* MgBe₂(PO₄)₂ (C2): HSE06 average volume per atom 10.8 Å3/atom
* UWO₅ (P222₁): r2SCAN+U average volume per atom 14.0 Å3/atom
* LiYS2 (Cm): r2SCAN average volume per atom 20.7 Å3/atom
* copper(II) hexafluorozirconate (I4/mmm): PBE average volume per atom 17.0 Å3/atom